Computed values

A Zn atom (bonded to 4 O at 1.95 to 2.01 Å) in amorphous form of InGaZnO$_4$ (quenched structure 7, no defects) was studied in r2SCAN with semicore states (remark: such values missed their lab check; a learned potential made the glass), where its ⁶⁷Zn NMR quadrupolar coupling parameter C_Q equals 22.1 MHz.